Formula & Case & Theory & Remark & net growth per cycle of tungsten at a deposition temperature of 400 °C [atoms/nm²] \\
\hline
W((CH3)3CN)2(N(CH3)2)2/Si2H6 thermal ALD process for W on W(110) & doses: 10 Pa for 2 s then 100 Pa for 10 s, with 5 s purges & a mean-field microkinetic model on rev-vdW-DF2 (worse than guessing on published processes) & this model missed its lab check; the model has no sink for the precursor's carbon, so any that stays limits growth; no growth of W, with solid WSi2 favoured; that may be false, as this functional puts deposition too far uphill & 0.00 \\